According to r²SCAN, a Re-for-Hf substitution in monoclinic HfO2 in P2_1/c (total spin moment of 1 μB in the -2 charge state and 0 μB in the -3 charge state, with a metastable structure in the -2 charge state) (remark: one charge is never the lowest (negative U); such barriers missed their lab check, and real ones can be far lower) has an Eb,n (classical, CC diagram, q = -2 before capture) of 0.01 eV and a Marcus barrier height for electron trapping at the defect with charge -2 of 0.01 eV.